{"formula": "Al₂Sc", "sg": "Fd3̄m", "case": "unsupported (111) film with a thickness of 0.65 nm, made, 5 atomic layers, both faces Al-terminated and cut 1.64 Å above the next Sc layer", "xc": "r2SCAN meta-GGA", "density of states at the Fermi level [states/(eV atom)]": 0.521}
{"formula": "Pt₂Si", "sg": "I4/mmm", "case": "unsupported (101) film with a thickness of 2.96 nm, made, 27 atomic layers, both faces Pt-terminated and cut 0.82 Å above the next Si layer", "xc": "PBEsol + non-self-consistent spin-orbit coupling on rescaled r²SCAN geometries", "density of states at the Fermi level [states/(eV atom)]": 0.282}
{"formula": "Nb", "sg": "Im3̄m", "case": "unsupported (111) film with a thickness of 1.82 nm, made, 19 atomic layers", "xc": "RPBE on rescaled r²SCAN geometries", "remark": "functionals differ widely on its moments", "density of states at the Fermi level [states/(eV atom)]": 1.59}
{"formula": "CoSi2", "sg": "Fm-3m", "case": "randomly placed Cu atoms on Co sites, 2.9 per 100 lattice sites, or 9% of the Co sites", "xc": "r²SCAN on PBEsol geometries", "density of states at the Fermi level [states/(eV atom)]": 0.27}
{"formula": "NbSi₂", "sg": "P6₂22", "case": "unsupported (101̄0) film with a thickness of 1.62 nm, made, 23 atomic layers, both faces Si-terminated and cut 0.66 Å above the next Si layer", "xc": "RPBE on rescaled r²SCAN geometries", "density of states at the Fermi level [states/(eV atom)]": 0.540}
{"formula": "OsAl", "sg": "Pm3̄m", "case": "disorder due to antisite defects, long-range order parameter 0.75, where 1 is ordered and 0 random, begun with parallel moments", "xc": "r²SCAN on PBEsol geometries", "remark": "this functional tends to overestimate metals' moments; relaxed without spin", "density of states at the Fermi level [states/(eV atom)]": 0.48, "E − E_perfect per atom [eV/atom]": 0.113}
{"formula": "Ir", "sg": "Fm-3m", "case": "randomly placed Sb atoms on Ir sites, 2.9 per 100 lattice sites", "xc": "LDA on PBEsol geometries", "density of states at the Fermi level [states/(eV atom)]": 0.89}
{"formula": "TiSi₂", "sg": "Fddd", "case": "unsupported (111) film with a thickness of 0.87 nm, made, with a the shortest axis and c the longest, 14 atomic layers, both faces Si-terminated and cut 0.28 Å above the next Si layer, with 4.4 Cl atoms/nm² adsorbed in an ordered layer on the top face", "xc": "PBEsol on rescaled r²SCAN geometries", "density of states at the Fermi energy per conductor atom [states/(eV atom)]": 0.467}
{"formula": "Mo", "sg": "Im3̄m", "case": "randomly distributed Ru_Mo substitutional defects, 3.0 per 100 lattice sites", "xc": "r²SCAN on PBEsol geometries", "density of states at the Fermi level [states/(eV atom)]": 0.63}
{"formula": "NiSi2", "sg": "Fm-3m", "case": "randomly placed Cu atoms on Si sites, 12.1 per 100 lattice sites, or 18% of the Si sites", "xc": "GGA-PBEsol", "density of states at the Fermi level [states/(eV atom)]": 0.31}
{"formula": "structurally amorphous Rh₆₅Ta₃₅", "case": "melt-quenched", "xc": "GGA-PBEsol", "remark": "a learned potential made the glass", "N(EF) [states/(eV atom)]": 0.68}
{"formula": "TaSi₂", "sg": "P6₂22", "case": "free-standing wire, 0.82 nm across and running along [101̄0],, 30 atoms per repeat, as Ta10Si20", "xc": "PBEsol on rescaled r²SCAN geometries", "density of states at the Fermi level [states/(eV atom)]": 0.716}
{"formula": "Al3Hf", "sg": "I4/mmm", "case": "free-standing 0.62 nm diameter [100] nanowire, D022 structure, 7 atoms per repeat, as Al5Hf2", "xc": "PBEsol on rescaled r²SCAN geometries", "remark": "run without spin, though it may be magnetic", "density of states at the Fermi level [states/(eV atom)]": 0.761}
{"formula": "NiSi", "sg": "Pnma", "case": "randomly distributed Ag_Ni substitutional defects, 12.0 per 100 lattice sites, or 24% of the Ni sites", "xc": "r²SCAN on PBEsol geometries", "density of states at the Fermi level [states/(eV atom)]": 0.33}
{"formula": "TaC", "sg": "Fm3̄m", "case": "unsupported (111) film with a thickness of 2.97 nm, made, 23 atomic layers, both faces Ta-terminated", "xc": "PBEsol + non-self-consistent spin-orbit coupling on rescaled r²SCAN geometries", "density of states at the Fermi level [states/(eV atom)]": 0.359}
{"formula": "Al₃Ir", "sg": "P6₃/mmc", "case": "unsupported (0001) film with a thickness of 0.77 nm, made, 6 atomic layers, both faces Al-terminated and cut 1.32 Å above the next Al/Ir layer", "xc": "PBEsol on rescaled r²SCAN geometries", "density of states at the Fermi level [states/(eV atom)]": 0.346}
{"formula": "amorphous W45Si30C25", "case": "melt-quenched", "xc": "r²SCAN on PBEsol geometries", "remark": "some light atoms bonded to each other; not fully relaxed; a learned potential made the glass", "N(EF) [states/(eV atom)]": 0.36}
{"formula": "TiN", "sg": "Fm3̄m", "case": "randomly distributed F_N substitutional defects, 12.0 per 100 lattice sites, or 24% of the N sites", "xc": "GGA-PBEsol", "density of states at the Fermi level [states/(eV atom)]": 0.48}
{"formula": "PdSi", "sg": "Pnma", "case": "unsupported (010) film with a thickness of 0.17 nm, made, 1 atomic layer", "xc": "r2SCAN meta-GGA", "remark": "as cut, the layer is separate chains rather than a bonded sheet; partly reconstructed from the ideal cut", "density of states at the Fermi level [states/(eV atom)]": 0.852}
{"formula": "ScAl", "sg": "Pm-3m", "case": "free-standing 0.45 nm diameter [110] nanowire, 4 atoms per repeat, as Al2Sc2", "xc": "r2SCAN meta-GGA", "remark": "magnetic here, unlike the bulk, perhaps spuriously; functionals differ widely on its moments", "smearing-broadened DOS(EF) for an in-gap Fermi level [states/(eV atom)]": 0.0004}
{"formula": "Al", "sg": "Fm3̄m", "case": "randomly distributed Mo_Al substitutional defects, 12.0 per 100 lattice sites", "xc": "GGA-PBEsol", "density of states at the Fermi level [states/(eV atom)]": 0.44}
{"formula": "Os2Al3", "sg": "I4/mmm", "case": "free-standing 1.27 nm thick (101) film, 21 atomic layers, both faces Al-terminated and cut 0.59 Å above the next Al layer", "xc": "RPBE on rescaled r²SCAN geometries", "remark": "functionals differ widely on its moments", "density of states at the Fermi level [states/(eV atom)]": 0.473}
{"formula": "Ni", "sg": "Fm3̄m", "case": "free-standing wire, 0.61 nm across and running along [110],, 7 atoms per repeat", "xc": "GGA-PBEsol", "density of states at the Fermi level [states/(eV atom)]": 2.74}
{"formula": "Ta₂Si", "sg": "I4/mcm", "case": "unsupported (100) film with a thickness of 0.41 nm, made, 4 atomic layers, both faces Si-terminated", "xc": "PBEsol + non-self-consistent spin-orbit coupling on rescaled r²SCAN geometries", "density of states at the Fermi level [states/(eV atom)]": 0.924}
{"formula": "Ta2N", "sg": "P-3m1", "case": "free-standing 0.98 nm thick (0001) film, 6 atomic layers, both faces Ta-terminated and cut 1.26 Å above the next N layer", "xc": "r2SCAN meta-GGA", "density of states at the Fermi level [states/(eV atom)]": 0.373}
{"formula": "NiAl", "sg": "Pm-3m", "case": "randomly placed Zr atoms on Al sites, 6.1 per 100 lattice sites, or 12% of the Al sites", "xc": "r²SCAN on PBEsol geometries", "density of states at the Fermi level [states/(eV atom)]": 0.41}
{"formula": "amorphous Co50W50", "case": "melt-quenched, begun with parallel moments", "xc": "GGA-PBEsol", "remark": "a learned potential made the glass", "N(EF) [states/(eV atom)]": 1.0}
{"formula": "Co", "sg": "Fm-3m", "case": "free-standing 0.83 nm diameter [111] nanowire, 31 atoms per repeat", "xc": "RPBE on rescaled PBEsol geometries", "remark": "a lower magnetic state may have been missed", "density of states at the Fermi level [states/(eV atom)]": 0.908}
{"formula": "Ru", "sg": "P6₃/mmc", "case": "unsupported (112̄0) film with a thickness of 0.68 nm, made, 5 atomic layers, with 5 N atoms/nm² adsorbed in an ordered layer on the top face", "xc": "RPBE on rescaled r²SCAN geometries", "remark": "functionals differ widely on its moments", "density of states at the Fermi energy per conductor atom [states/(eV atom)]": 1.26}
{"formula": "NbP", "sg": "I41md", "case": "free-standing 0.67 nm thick (100) film, 4 atomic layers, with 2.6 N atoms/nm² adsorbed in an ordered layer on the top face", "xc": "r2SCAN meta-GGA", "remark": "magnetic here, unlike the bulk, perhaps spuriously; functionals differ widely on its moments", "density of states at the Fermi energy per conductor atom [states/(eV atom)]": 0.603}
{"formula": "OsSi", "sg": "Pm3̄m", "case": "unsupported (111) film with a thickness of 1.1 nm, made, 13 atomic layers, both faces Si-terminated", "xc": "PBEsol on rescaled r²SCAN geometries", "density of states at the Fermi level [states/(eV atom)]": 0.325}
{"formula": "Zr₂Si", "sg": "I4/mcm", "case": "disorder due to antisite defects, long-range order parameter 0.74, where 1 is ordered and 0 random", "xc": "GGA-PBEsol", "density of states at the Fermi level [states/(eV atom)]": 0.67, "E − E_perfect per atom [eV/atom]": 0.236}